Q: What does harmonic transition-state theory on RPBE//rev-vdW-DF2 give for the reaction RuCl2(CO)3* + Zn* → RuCl(CO)3* + ZnCl* on Ru(0001) (remark: only an estimate, as no saddle converged)?
A: The 200 °C forward rate constant per site at unit coverages, log10(k/s⁻¹) is 8.2, the 300 °C forward rate constant per site at unit coverages, log10(k/s⁻¹) is 9.0, the 400 °C forward rate constant per site at unit coverages, log10(k/s⁻¹) is 9.5 and the log10 of the reverse rate coefficient in s⁻¹ per surface site at 300 °C, for unit coverages of the reacting species is 4.9.

Q: What does harmonic transition-state theory on rev-vdW-DF2 give for the decomposition of surface-bound CH3N to surface-bound CH2N and hydrogen adatom on Mo(111) (remark: this method missed its lab check on barriers)?
A: The log10 of the forward rate constant in s⁻¹ at 200 °C is 8.7, the log10 of the forward rate constant in s⁻¹ at 300 °C is 9.3, the log10 of the forward rate constant in s⁻¹ at 400 °C is 9.8 and the log10 of the reverse rate coefficient in s⁻¹ per surface site at 300 °C, for unit coverages of the reacting species is 6.7.

Task: estimate the harmonic transition-state theory on rev-vdW-DF2 result for the decomposition of surface-bound CH3N(CH2)CH3 to surface-bound CH3N(CH)CH3 and hydrogen adatom on Ir(111) (remark: this method missed its lab check on barriers).
Answer: log10 of the forward rate constant in s⁻¹ at 200 °C 9.8, log10 of the forward rate constant in s⁻¹ at 300 °C 10.4, log10 of the forward rate constant in s⁻¹ at 400 °C 10.8 and log10 of the reverse rate coefficient in s⁻¹ per surface site at 300 °C, for unit coverages of the reacting species 6.8

Task: estimate the harmonic transition-state theory on r2SCAN+rVV10//rev-vdW-DF2 result for the reaction Rh(acac)* + O* → Rh(CH3C(O)CHC(CH2)O)* + OH* on Rh(111) (acac: acetylacetonate) (remark: the same calculation in rev-vdW-DF2 missed its lab check on barriers; the barrier may be too low, as DFT didn't follow the whole path; the slab's lower magnetic state isn't used).
Answer: 200 °C forward rate constant per site at unit coverages, log10(k/s⁻¹) 2.1, 300 °C forward rate constant per site at unit coverages, log10(k/s⁻¹) 3.8, 400 °C forward rate constant per site at unit coverages, log10(k/s⁻¹) 5.0 and log10 of the reverse rate coefficient in s⁻¹ per surface site at 300 °C, for unit coverages of the reacting species 0.5